Computed values

Formula	Symmetry	System	Functional	Remark	Result
Ga3InN4	No. 115	neutral missing indium atom (v_In), pure-element reservoirs, 32-atom supercell	HSE06	doubtful: it includes the strain energy of another functional's geometry	formation enthalpy 5.95 eV
Zn2Co2Cr	No. 139	titanium substitutional on chromium (Ti_Cr), site fraction 1/5	HSE06	doubtful: the cells may differ in a second way, such as a distortion that only some of them made, so their differences needn't come from the stated change	DOS within ~0.4 eV of EF 0.300 states/eV per atom
AlGaZnSc	No. 47	neutral scandium on the aluminum site (Sc_Al), 32-atom simulation cell	HSE06	-	DOS within ~0.4 eV of EF 0.290 states/eV per atom
Ga3In5Se8	No. 156	silicon substitutional on indium (Si_In) (site 5 of 5), site fraction 1/15	PET-OMat-S+D3(BJ) (machine-learned potential)	-	ΔE_sub 0.98 eV
K4RbF5	No. 12	(010) slab, slab thickness = 7.6 Å	PBEsol	-	surface energy 0.39 J m⁻²
Ir6ScYB	No. 216	-	PET-OMat-S (machine-learned potential)	-	VRH shear modulus G 121.7 GPa; Young's modulus E in the Hill approximation 311.0 GPa; frequency of the highest optical mode at Γ in the computed cell 638.0 cm⁻¹; mixing enthalpy with respect to Fm-3m Sc2Ir6B and Fm-3m Y2Ir6B 12.30 meV atom⁻¹; νH 0.278; longitudinal sound velocity vl (polycrystalline) 4.993 km/s
L10 IrTa	-	(110) slab, slab thickness = 8.1 Å	mBEEF	-	E_vac − EF 4.77 eV
Ag3F8	No. 14	mercury substitutional on silver (Hg_Ag) (site 1 of 2), doped with 8.33% mercury	N12	-	DOS within ~0.4 eV of EF 0.310 states/eV per atom